First-principles data

According to r²SCAN, AgZn2(PO4)2 [P21/c] has a B_0 of 93 GPa.
According to r²SCAN, Np2Pt2Bi [P4/mbm] has a B_0 of 99 GPa.
According to r²SCAN, SrPbHf2O6 [Pmn21] has a B_0 of 153 GPa.
At the r²SCAN level, rhombohedral Mn4Rh3Pt [R-3m] shows a B_0 of 176 GPa.
At the r²SCAN+U level, rhombohedral Mn2TaMoO6 [R3] shows a B_0 of 157 GPa.
At the r²SCAN level, MnFeAl4 [P4/mmm] shows a B_0 of 116 GPa.
According to r²SCAN, monoclinic Na4Mg4Pb3 [C2/m] has a B_0 of 28 GPa.
According to r²SCAN+rVV10, tetragonal RbLi5Ca3B21F6 [P4/mmm] has a B_0 of 100 GPa.
According to r²SCAN, cubic Cs3OI [Pm-3m] has a B_0 of 17 GPa.
At the r²SCAN level, Nb3Sb [Pm-3n] shows a B_0 of 181 GPa.
At the r²SCAN+rVV10 level, monoclinic CaY2S4 [P2/m] shows a B_0 of 54 GPa.
According to r²SCAN, Mo2N [I41/amd] has a B_0 of 320 GPa. Measurements on Mo2N (phase not stated) find a bulk modulus of 301 GPa.